InGaZnO4 (amorphous, 6.9 surface OH per nm²), surface Ga atom (bonded to 4 O, and to O of the adsorbate; 2.6 Å below the adsorbate-free surface's top heavy atom) beside intact adsorbed EtOH, coverage 0.86 per nm² by r2SCAN ΔSCF on r2SCAN+rVV10 geometries (remark: its lab check passed, but had no case like this; one small patch, and a learned potential made the glass; the surface is metastable, as it has a lower form; its calibration, in a metal, may not carry over) → Ga 2p3/2 core ionization energy (relative to the vacuum level of the surface with no adsorbate, calibrated using one experimental peak) 1122.21 eV
clean GaN(10-10) surface, surface Ga atom (bonded to 3 N, and to N of the adsorbate; 0.1 Å below the adsorbate-free surface's top heavy atom) beside intact adsorbed aniline, coverage 1.01 per nm² by HSE06 ΔSCF on r2SCAN+rVV10 geometries (remark: its lab check passed, but had no case like this; its calibration, in a metal, may not carry over) → Ga 2p3/2 core ionization energy (relative to the vacuum level of the surface with no adsorbate, calibrated using one experimental peak) 1121.87 eV